Simulation summary

amorphous Ga-Zn-O with Ga:Zn = 1:1, O atom (bonded to 1 Ga and 3 Zn; to 1 Ga and 2 Zn without the defect; 3.06 Å from the defect) at an O vacancy holding two H (charge 0; as two H on metals; the missing O was bonded to 2 Ga and 1 Zn; nearest metals Ga at 1.7 Å, Ga at 2.9 Å, Ga at 3.1 Å, Zn at 3.6 Å and Ga at 3.7 Å) / DFT-r2SCAN (remark: not checked against measurements; a learned potential made the glass; includes a lasting rearrangement of the glass; with the core hole its sign may differ) / initial-state contribution to the O 1s binding energy shift from the average over O atoms in the defect-free film 0.31 eV / defect-induced initial-state shift in the O 1s binding energy of the same atom 0.37 eV
monoclinic HfO₂, Niᵢ, net magnetization 1 μB (q = +1), 0 μB (q = 0) / DD-r2SCAN / (+/0) level relative to the valence band maximum 5.29 eV / (+/0) level's depth below the conduction band minimum 1.29 eV
R3m γ-InSe with 6.25% As_Se (As concentration 1.1×10²¹ cm⁻³), bulk van der Waals crystal, ordered neutral dopants on the site next to 3 In in the layer's lower half along z, lattice fixed at undoped-host r2SCAN+rVV10 values, 3m site, without spin-orbit coupling / LAK on r2SCAN+rVV10 geometries (remark: the same calculation in HSE06 missed its lab check; another form is close in energy, and other methods may prefer it; the mass is rough, as the band is strongly mixed) / hole optical effective mass 0.713 m0 / unscreened Drude plasma energy 1.43 eV
(Li, Ta) co-doped layered hexagonal AlN with 16.7% Li and 16.7% Ta on the cation sites, layers held flat, unstressed, disorder represented by a single Al₃₂Li₈Ta₈N₄₈ quasirandom cell / DFT (LDA) (remark: not checked against measurements) / a-axis length 3.345 Å / cell parameter c 4.206 Å
SiCl₄ on the Si-terminated (112) surface of tetragonal MoSi₂ bearing 2.4 (CH₃)₃CN species per nm², A = 1.65 nm² / optB88-vdW//rev-vdW-DF2 (remark: the same calculation in rev-vdW-DF2 missed its lab check on clean surfaces; the clean surface's cell may differ in width) / coverage-induced change in adsorption energy from the clean surface (positive if weaker) -0.05 eV
InN(000-1)-(2×2)-In_ad, clean surface, reaction GaCl3(g) → GaCl2* + Cl* (dissociative adsorption; GaCl2 goes to the In adatom and Cl to the N rest atom) at an adatom and the nearest rest atom (bare In and bare N), surface supercell of 1.30 nm² / rev-vdW-DF2//r2SCAN+rVV10 (remark: r2SCAN+rVV10 missed its lab check on barriers; a higher saddle may lie on the way; a spin crossing wasn't calculated) / Ea from the adsorbed state 3.36 eV / transition-state energy relative to the separated reactants -0.34 eV / energy barrier of the reverse step 0.60 eV
α-In₂Se₃-structured Ga₂O₃ single layer, relaxed from polar initial positions, fourfold metal on the lower side, sixfold on the upper / r2SCAN+rVV10 (remark: not checked against measurements) / shortest Ga–O interatomic distance for Ga with 4 neighbours 1.78 Å / longest Ga-O distance for 4-coordinate Ga 1.88 Å / shortest Ga–O interatomic distance for Ga with 6 neighbours 1.89 Å / longest Ga-O distance for 6-coordinate Ga 2.18 Å
4H-SiC:Cd (P63mc, 1.56% of C sites, [Cd] = 7.6×10²⁰ cm⁻³), periodically repeated neutral dopants, h site coordinated by 4 Si, r2SCAN lattice constants of the pristine host, site symmetry 3m, no SOC / HSE06 on r2SCAN geometries (remark: not checked against measurements) / EV(doped) − EV(undoped) with the host cores aligned -0.104 eV / unfolded weight at the valence band edge Ev 87 % / percentage contribution of cadmium to the valence band maximum (VBM) 0.4 % / valence-band-edge spin splitting ΔEv (minority − majority) 0.018 eV / doping-induced conduction band edge shift (aligned at the host cores) 0.052 eV / unfolded weight at the conduction band edge Ec 89 %
bixbyite Y2O3, Mn on Y's site, on the Y site with 6 O neighbours at a mean 2.28 Å, net spin 4 μB at charge 0 and 5 μB at charge -1 / DD-r2SCAN (remark: such values missed their lab check) / vertical luminescence energy for conduction-band electron capture, initial defect charge 0 1.70 eV / vertical photoionisation energy for electron release from charge state -1 5.33 eV
reaction Al(N(CH3)2)2(iPr-amd)* → Al(N(CH3)2)2* + iPr-amd* on Al-terminated NiAl(100), iPr-amd: N,N'-diisopropylacetamidinate / rev-vdW-DF2 (remark: this method missed its lab check) / activation energy (Ea) relative to the adsorbed reactant state 0.72 eV / ETS relative to the gas-phase reactant -2.28 eV
gas-phase dissociative ionization e⁻ + V(NtBu)I3 → VI3 + NtBu⁺ (rearranged) + 2 e⁻ / ωB97M-V//ωB97X-D3(BJ) (remark: not checked against measurements; the double hybrid and the other functionals disagree) / 0 K thermochemical threshold energy 9.63 eV
α-cristobalite SiO₂(101) with a single-silanol density of 4.9 nm⁻², band of the symmetric Si-C stretch of CH3 bonded to Si (mixed with the Si-O stretch of O bonded to C and Si; motion of the slab's own bonds; one mode per cell) at the reacting site after the step O-H* + SiMe3(OMe) → O-SiMe2(OMe)* + CH4, simulation cell of 1.6 nm² / DFT-PBEsol (remark: not checked against measurements; the product may have lower forms; less sure, as it couples to atoms that were held) / IIR per cell (E ⊥ surface) 2.0 km/mol
amorphous Al₂O₃ sandwiched between Mo(110) electrodes with 6.2 additional O atoms/nm², Mo atom (bonded to 1 O at 2.06 Å and 9 Mo at 2.59 to 3.24 Å; 4.3 Å from the defect's centre; in the electrode's outer plane) at N on O's site (1.0 Å outside the electrode's outer plane) in a stack / r2SCAN ΔSCF (remark: atoms' shifts narrowly missed their lab check; one small model of the interface; the stack has a lower, rebuilt form; includes a wider rearrangement of the stack; atoms move off their sites) / change in the same atom's Mo 3d binding energy on introducing the defect -0.32 eV
V_N near the Al₂SiO₅/GaN(0001) interface, depth 3.5 Å in GaN, interface 2 = N-polar (000-1) GaN meeting Al₂SiO₅, 4 Ga nearest neighbours / HISS (remark: one site in one model; the same calculation in HSE06 missed its lab check) / U_eff = E(q+1) + E(q−1) − 2E(q) at q = 0 -0.47 eV
(2×2)-O/Ru(0001) (0.25 ML, hcp hollow), C atom (in C12H9Co2O6; bonded to C and 2 Co, and to 2 Ru of the surface) of reacted dicobalt hexacarbonyl tert-butylacetylene (split into C12H9Co2O6 (on O and Ru) and H (on Ru)), θ = 0.57 nm⁻² / r2SCAN on r2SCAN+rVV10 geometries (remark: other products may be lower) / ground-state QTAIM charge of C -0.58 e / Q_Bader of C (final state, incl. core-hole charge) -1.20 e / number of electrons gained by the adsorbate on core-hole formation from Bader analysis, which overestimates the charge transfer 1.04
hexagonal GaN, Taᵢ, μ_tot(q = +4) = 1 μB, μ_tot(q = +3) = 0 μB, q = +3 in a metastable atomic configuration / DD-r2SCAN + one-dimensional multiphonon theory with HSE06 coupling (remark: the same atoms are lower as another defect; an unsure charge correction; other routes probably dominate; such values missed their lab check badly, and real capture can be far faster) / electron capture cross section by direct multiphonon emission at 300 K for the defect in charge state +4 5.3e-20 cm²